Pb5Se4Te (I4/m) was studied in rVV10, where its calculated E_gap equals 0.4 eV. Al4 Ba1 O7 (C2/c) was studied in HSE12s, where its calculated E_gap equals 5.7 eV.